Simulation summary

DD-PBE0 on HSE06 geometries run on A-La2O3, defect pair of an O-site vacancy and Y substituting for La, charge +1, spin 1/2, on the O site with 6 La at a mean 2.73 Å, about Cs symmetry, nucleus: La with 6 O at 2.30 to 2.70 Å, 4.11 Å from the atom with the most spin (remark: the isotropic part lacks core polarization) finished: A_iso(¹³⁹La) = 123 MHz, anisotropic HF constant b of ¹³⁹La (defined by A∥ = a + 2b) = 21.0 MHz